With DFT-r2SCAN, we obtain for calcium-ferrite-type CaGa2O4 (100) an ionization energy of 4.36 eV.
With DFT-r2SCAN, we obtain for Zn4BeS5 (I-4, No. 82) a binding energy of a hydrogen-like donor of 49.2 meV, an orbital radius of a hydrogen-like donor of 17.5 Å and a static permittivity that screens a point charge of 8.4.